DFT results

The etch step *WCl4 + *Cl → WCl5(g) (the W is an adatom, and takes Cl from the terrace) on W(110) with 5.3 Cl per nm² on its terrace (1.13 nm² cell) was studied in rev-vdW-DF2//r2SCAN+rVV10 (remark: not checked against measurements; a higher saddle may lie on the way), where its ΔE‡ equals 0.59 eV and its Ea,rev (from the adsorbed products) equals 0.20 eV.

The reaction N-H* + Ru(cymene)(chd) → N-Ru(cymene)(chd·H)* (Ru(cymene)(chd) = (1,3-cyclohexadiene)(p-cymene)ruthenium) on a-Si₃N₄ surface bearing 4.3 NH₂ groups and 4.3 NH groups per nm² (surface cell area 1.16 nm²) was studied in ωB97M-V//r2SCAN+rVV10 (remark: r2SCAN+rVV10 missed its lab check on barriers; a lower path may exist; crowded by its periodic images; its edge-sharing tetrahedra may be unusually reactive; one patch of a glass that a learned potential made; the slab has a lower form), where its surface reaction barrier starting from the adsorbed state equals 2.10 eV and its ETS − E(separated reactants) equals 0.93 eV.

Within rev-vdW-DF2//r2SCAN+rVV10, the etch step (*Si)2(*SiH)SiF + HF(g) + H2O(g) → (*Si)2SiF2 + *SiH2 + H2O(g) (HF breaking the Si-Si dimer bond, with H2O as the proton's relay; biaxially strained by -2%) on Si(100)-(2×1), with one H on each dimer atom (1.14 nm² cell) (remark: r2SCAN+rVV10 missed its lab check on barriers) is found to have an E_act (adsorbed reactants → TS) of 1.08 eV, a relative TS energy (separated reactants = 0) of 0.32 eV and a reverse barrier height measured from the adsorbed product state of 1.86 eV.

The reaction O-AlEt2* + H → O-AlEt(CH2CH2)* + H2 (hydrogen abstraction by a radical; following O-H* + AlEt3 → O-AlEt2* + C2H6; the grafted Al is bonded to one O and one OH of the surface) on α-cristobalite SiO₂(101) slab with 4.9 single Si–OH groups per square nanometer of surface (cell area 1.63 nm²) was studied in rev-vdW-DF2//r2SCAN+rVV10 (remark: not checked against measurements), where its E_act (adsorbed reactants → TS) equals -0.01 eV, its relative energy of the TS (separated reactants = 0) equals -0.04 eV, its Ea,rev (from adsorbed products) equals 0.45 eV and its effective barrier with desorption included (largest climb from any state to a later one along the reaction path) equals 0.05 eV.

Within HSE06-D3(BJ)//r2SCAN+rVV10, the reaction C3H9Si* + H2O → C3H10OSi + H* at a full inhibitor layer of (dimethylamino)trimethylsilane (bound by SiMe3(NMe2) + H* → SiC3H9* + C2H7N; 3.4 per nm²) on a-TiO₂ with a surface OH coverage of 4.1 per nm² (surface cell area 1.46 nm²) (remark: r2SCAN+rVV10 missed its lab check on layers' densities and losses; one patch of a glass that a learned potential made) is found to have a surface reaction barrier starting from the adsorbed state of 1.28 eV, an ETS − E(separated reactants) of 0.90 eV, a final-state energy with products adsorbed, relative to reactants at infinite separation of -0.28 eV, an E(separated products) − E(separated reactants) of 0.84 eV and a gaseous product desorption energy of 1.12 eV.

The reaction GeH4(g) → GeH3* + H* (dissociative adsorption) at two bonded surface atoms (bare Ge and bare Ge) on hydrogen-passivated germanium (110) surface outside the reaction site (1.36 nm² supercell) was studied in rev-vdW-DF2//r2SCAN+rVV10 (remark: r2SCAN+rVV10 missed its lab check on barriers), where its barrier height referenced to the adsorbed state equals 0.89 eV, its saddle-point energy relative to the separated reactants equals 0.62 eV, its energy barrier of the reverse step equals 1.97 eV and its overall barrier height, largest energy difference between any state and a later, higher one equals 0.89 eV.

The reaction Mo(NtBu)2(NMe2)2 → Mo(NtBu)(NMe2)2* + NtBu* (Mo(NtBu)2(NMe2)2 = bis(tert-butylimido)bis(dimethylamido)molybdenum) on bare Ru(0001) (1.57 nm² cell) was studied in optB88-vdW//r2SCAN+rVV10 (remark: r2SCAN+rVV10 missed its lab check on barriers; other bonds change too), where its surface reaction barrier starting from the adsorbed state equals 0.34 eV, its ETS − E(separated reactants) equals -3.01 eV and its largest barrier from a minimum on the path itself equals 0.45 eV.

Within rev-vdW-DF2//r2SCAN+rVV10, the etch step (*Si)SiF3 + *Ge-F → *Si + *Ge + SiF4(g) (SiF4 leaving, with a neighbour's F; once the site has reacted with 2 F2) on Si₀.₅Ge₀.₅(100) 2×1 with a single F bonded to each dimer atom (Si centre initially coordinated by F at 1.56, 1.59 and 1.60 Å and by Si at 2.34 Å, 1.22 nm² supercell) (remark: r2SCAN+rVV10 missed its lab check on barriers; one random arrangement of the alloy) is found to have a ΔE‡ of 0.65 eV and a barrier for the reverse step, starting from an intermediate of 1.24 eV.

The reaction pyridine → C5H4N* + H* (by C-H scission, on the surface's metal atoms) on bare TiN(100) (1.16 nm² cell) was studied in rev-vdW-DF2//r2SCAN+rVV10 (remark: r2SCAN+rVV10 missed its lab check on barriers; its electronic state is in doubt), where its surface reaction barrier starting from the adsorbed state equals 1.15 eV and its ETS − E(separated reactants) equals 0.21 eV.

The etch step Cl2(g) → Cl (on 1 Hf and 1 O) + Cl (on 2 Hf) (Cl2 breaking its Cl-Cl bond) on clean m-HfO₂(001) (1.06 nm² supercell) was studied in ωB97M-V//r2SCAN+rVV10 (remark: not checked against measurements; a barrierless path may exist; a higher saddle may lie on the way; the saddle covers only a later part of the step; the saddle may be that of another motion; the surface is metastable, as it has a lower form), where its ΔE‡ relative to the initial state equals -0.15 eV, its transition-state energy vs. reactants at infinite separation equals -1.43 eV and its maximum energy climb along the reaction path, from any state to a later one equals 0.00 eV.

The reaction MoCl5 → MoCl4* + Cl* on hydroxylated m-ZrO₂(1̄11) surface (4.5 bridging OH/nm²) (surface cell area 1.33 nm²) was studied in ωB97M-V//r2SCAN+rVV10 (remark: r2SCAN+rVV10 missed its lab check on barriers; an unconfirmed saddle; includes a rearrangement of the surface; other bonds change too; the saddle may be that of another motion), where its surface reaction barrier starting from the adsorbed state equals 0.32 eV.

The reaction O-H* + MoOCl4 → O-MoOCl3* + HCl on Cu₂O(100) slab with 5.6 bridge-bonded OH per nm² (native Cu oxide model) (surface cell area 1.43 nm²) was studied in r2SCAN+rVV10 (remark: this method missed its lab check on barriers; a spin crossing wasn't calculated; an electron probably moves on adsorption), where its surface reaction barrier starting from the adsorbed state equals 0.61 eV.

Within r2SCAN+rVV10, the reaction Si-OH + HCl → Si-Cl + H2O of one molecule with one Si-OH bond in a-SiO₂ (1 OH per 6 Si, Si₃₆O₇₅H₆ supercell) (reaction at the bond whose TS lies lowest of those examined) (remark: barely checked against measurements; the glass is a bond-switching model; probably about 0.2 eV too low, to judge by coupled cluster on molecules) is found to have a ΔE‡ relative to the molecule's lowest minimum beside the bond of 0.91 eV.

The reaction Ru(EtCp)(NC4H4) → C11H12NRu* + H* (by C-H scission; Ru(EtCp)(NC4H4) = (ethylcyclopentadienyl)(pyrrolyl)ruthenium) on Cu (111), bare (surface cell area 0.88 nm²) was studied in optB88-vdW//r2SCAN+rVV10 (remark: r2SCAN+rVV10 missed its lab check on barriers; a lower, reacted state exists; crowded by its periodic images), where its surface reaction barrier starting from the adsorbed state equals 1.94 eV.

The etch step *MgF + HF(g) → *MgF-F + H (on 1 O) (HF splitting its H-F bond; once the site has reacted with 1 HF) on uncovered MgO (100) crystal face (cell area 1.41 nm²) was studied in RPBE//r2SCAN+rVV10 (remark: not checked against measurements; a lower path may exist; the saddle may be that of another motion), where its E_act (adsorbed reactants → TS) equals 0.59 eV and its relative TS energy (separated reactants = 0) equals -0.37 eV.

The reaction AsH2C(CH3)3(g) → AsHC(CH3)3* + H* (dissociative adsorption; AsHC(CH3)3 goes to the Ga atom and H to the As atom) at a threefold atom at the trench's edge and the dimer atom that it bears (bare Ga and bare As) on clean GaAs(001)-(2×4)β2 (2.55 nm² supercell) was studied in r2SCAN+rVV10 (remark: this method missed its lab check on barriers), where its barrier height referenced to the adsorbed state equals 1.08 eV, its saddle-point energy relative to the separated reactants equals -0.08 eV and its energy barrier of the reverse step equals 0.82 eV.

Within rev-vdW-DF2//r2SCAN+rVV10, the reaction OH* + H2 → H* + H2O on native oxide of Co metal (wurtzite CoO(0001) model, 5.7 bridging OH groups per nm²) (surface cell area 1.40 nm²) (remark: r2SCAN+rVV10 missed its lab check on barriers; this method nearly closes the oxide's gap) is found to have a surface reaction barrier starting from the adsorbed state of 0.29 eV and an ETS − E(separated reactants) of 0.24 eV.

Within RPBE//r2SCAN+rVV10, the reaction acetone → C3H5O* + H* (by C-H scission) on Mo (110), bare (surface cell area 1.12 nm²) (remark: r2SCAN+rVV10 missed its lab check on barriers; the adsorbed molecule has a nearly broken bond) is found to have a surface reaction barrier starting from the adsorbed state of 0.53 eV.

Within rev-vdW-DF2//r2SCAN+rVV10, the etch step CF4(g) → CF3 (on 1 Ni) + F (on 1 Si) (CF4 breaking its C-F bond) on adsorbate-free NiSi(010) (space group Pnma, shortest lattice parameter b) (1.13 nm² supercell) (remark: not checked against measurements; the surface is metastable, as it has a lower form) is found to have an E(TS) − E(adsorbed state) of 1.09 eV, a transition-state energy vs. reactants at infinite separation of 0.96 eV, an Eb,rev of 2.52 eV and a maximum energy climb along the reaction path, from any state to a later one of 1.09 eV.

The reaction Hf(OtBu)4 → Hf(OtBu)3* + OtBu* (Hf(OtBu)4 = tetrakis(tert-butoxo)hafnium) on a-Ta₂O₅ with a surface OH coverage of 4.7 per nm² (surface cell area 1.27 nm²) was studied in ωB97M-V//r2SCAN+rVV10 (remark: r2SCAN+rVV10 missed its lab check on barriers; crowded by its periodic images; one patch of a glass that a learned potential made; the slab has a lower form), where its surface reaction barrier starting from the adsorbed state equals 0.65 eV and its ETS − E(separated reactants) equals -1.93 eV.

The reaction SiCl2(g) + H* → SiHCl2* (insertion in a surface bond) at a surface Si atom on H-covered (112̄0) surface of 4H-SiC (1.07 nm² supercell) was studied in ωB97M-V//r2SCAN+rVV10 with a CCSD(T) cluster correction (remark: not checked against measurements), where its barrier height referenced to the adsorbed state equals 0.90 eV, its saddle-point energy relative to the separated reactants equals 0.42 eV, its energy barrier of the reverse step equals 1.98 eV and its overall barrier height, largest energy difference between any state and a later, higher one equals 0.90 eV.

The ligand transfer F* + SiCl4 → Cl* + SiFCl3, which hands Cl to a top Al atom (originally bonded to 5 F) on α-AlF3(01-12) at its fivefold site (1.92 nm² cell) was studied in r2SCAN+rVV10 (remark: this method missed its lab check on barriers), where its E(TS) − E(adsorbed state) equals 0.27 eV, its transition-state energy vs. reactants at infinite separation equals -0.42 eV and its Ea,rev (from the adsorbed products) equals 0.20 eV.